At the r²SCAN ΔSCF on r²SCAN+rVV10 geometries level, a surface Hf atom (bonded to 5 O, and to O of the adsorbate; 2.0 Å below the adsorbate-free surface's top heavy atom) beside intact adsorbed EtOH on bare amorphous HfO2 (coverage 0.84 per nm²) (remark: its lab check passed, but had no case like this; one small patch, and a learned potential made the glass; at best metastable, as a reacted form is lower; less sure for a transition metal in a compound) shows a Hf 4f7/2 binding energy shift relative to the substrate peak of 0.12 eV, a ΔBE_initial(Hf 4f7/2) vs. substrate peak of 0.05 eV and a final-state (screening) contribution to the Hf 4f7/2 binding energy shift from the substrate line of 0.07 eV.